{"compound": "gaseous TiBr3", "system": "name: titanium tribromide", "method": "binary-encounter-Bethe (BEB) theory on Hartree-Fock orbitals with an ωB97M-V threshold", "remark": "not checked against measurements; its ionization threshold is unsure; Hartree-Fock's electronic state may differ from DFT's", "total electron-impact ionization cross section at 10 eV [Å²]": 0.0897, "total electron-impact ionization cross section at 12 eV [Å²]": 0.347, "total electron-impact ionization cross section at 15 eV [Å²]": 2.76, "total electron-impact ionization cross section at 20 eV [Å²]": 6.69, "total electron-impact ionization cross section at 30 eV [Å²]": 11.1, "total electron-impact ionization cross section at 50 eV [Å²]": 14.2}
{"compound": "CsCl-type LaAg", "space_group": "Pm-3m", "system": "geometry optimized at the r²SCAN level", "method": "PBEsol + Boltzmann transport with a constant mean free path", "remark": "not checked against measurements; the lattice has imaginary phonons at 295 K in one or more functionals", "transverse orbital magnetoresistance Δρ/ρ (averaged over three axes, with field times mean free path at 100 T nm) [%]": 0.45, "transverse orbital magnetoresistance Δρ/ρ (averaged over three axes, with field times mean free path at 1000 T nm) [%]": 23, "longitudinal orbital magnetoresistance Δρ/ρ (averaged over three axes, with field times mean free path at 100 T nm) [%]": 0.13, "longitudinal orbital magnetoresistance Δρ/ρ (averaged over three axes, with field times mean free path at 1000 T nm) [%]": 3.6}
{"compound": "regular In–O bond near the a-SiO₂/a-InGaZnO₄ interface (model 2)", "system": "0.2 Å into the amorphous SiO2 from interface 2, total charge 0, reaction: In-O + H2 → In-H + H-O", "method": "RPBE", "remark": "one path at one site in one model; may include a change elsewhere in the stack; not checked against measurements", "energy of the initial state relative to the neutral site alone and H2 in the gas [eV]": 0.19, "energy of the transition state relative to the neutral site alone and H2 in the gas [eV]": 1.40, "energy of the final state relative to the neutral site alone and H2 in the gas [eV]": 1.13}
{"compound": "one Fe atom on a freestanding ML h-BN membrane with a tetra-vacancy (N site and its three nearest-neighbour sites empty)", "method": "RPBE on r²SCAN+rVV10 geometries", "remark": "the same calculation in r2SCAN+rVV10 missed its lab check", "binding energy (at its deepest site, against the free atom, positive if bound) [eV]": 5.91, "energy relative to the free atom (at the transition state for passing through) [eV]": -5.84, "energy relative to an adatom on the pristine sheet (at its deepest site) [eV]": -6.06, "energy relative to an adatom on the pristine sheet (at the transition state for passing through) [eV]": -5.99}